DFT results

* diamond cubic silicon [Fd-3m], iron at an interstitial site neighboring a gallium substitutional, charge 0, spin 3/2, about C3v symmetry, nucleus: Si with 4 Si at 2.34 to 2.39 Å and 1 Fe at 2.45 Å, 2.45 Å from the atom with the most spin, mean of 3 alike: DD-PBE0 on HSE06 geometries (remark: the isotropic part lacks core polarization) ²⁹Si isotropic hyperfine coupling constant -0.07 MHz, ²⁹Si anisotropic HFCC A_aniso (A∥ = A_iso + 2A_aniso) 1.34 MHz
* sinoite (disilicon dinitride oxide), hydrogen at an interstitial site neighboring a vacant nitrogen site, charge -1, spin 1/2, about C1 symmetry, nucleus: Si with 1 O at 1.68 Å, 2 N at 1.78 to 1.80 Å and 1 Si at 2.52 Å, 2.69 Å from the atom with the most spin: DD-PBE0 on HSE06 geometries (remark: this charge is never the stable one; the isotropic part lacks core polarization) ²⁹Si isotropic hyperfine coupling constant -67.7 MHz, ²⁹Si anisotropic HFCC A_aniso (A∥ = A_iso + 2A_aniso) -17.9 MHz
* hafnium oxide [Pca21], silicon-on-hafnium substitution, charge -1, spin 1/2, about C1 symmetry, nucleus: Si with 3 O at 1.68 to 1.71 Å, part of the defect and with the most spin: HSE (remark: the electron may be partly the host's own; the isotropic part lacks core polarization) ²⁹Si isotropic hyperfine coupling constant -1781 MHz, ²⁹Si anisotropic HFCC A_aniso (A∥ = A_iso + 2A_aniso) -58.2 MHz
* 4H-silicon carbide, vacant silicon site, 4H polytype, charge -1, spin 3/2, on the hexagonal site of Si, about C3v symmetry, nucleus: Si with 4 C at 1.84 to 1.90 Å, 1.84 Å from the atom with the most spin, mean of 3 alike: HSE (remark: the isotropic part lacks core polarization) ²⁹Si isotropic hyperfine coupling constant 8.13 MHz, ²⁹Si anisotropic HFCC A_aniso (A∥ = A_iso + 2A_aniso) -0.14 MHz
* alpha-quartz silica, oxygen interstitial neighboring an oxygen interstitial, charge 0, spin 1, about C1 symmetry, nucleus: Si with 4 O at 1.60 to 1.62 Å, 2.82 Å from the atom with the most spin: PBEsol on HSE06 geometries (remark: the isotropic part lacks core polarization) ²⁹Si isotropic hyperfine coupling constant -0.58 MHz, ²⁹Si anisotropic HFCC A_aniso (A∥ = A_iso + 2A_aniso) -0.49 MHz
* β-Si3N4 [P63/m], interstitial Ti, charge 0, spin 1, about Ci symmetry, nucleus: Si with 4 N at 1.74 to 1.76 Å, 2.71 Å from the atom with the most spin, mean of 2 alike: PBEsol on HSE06 geometries (remark: this charge is never the stable one; the isotropic part lacks core polarization) ²⁹Si isotropic hyperfine coupling constant 8.29 MHz, ²⁹Si anisotropic HFCC A_aniso (A∥ = A_iso + 2A_aniso) 0.73 MHz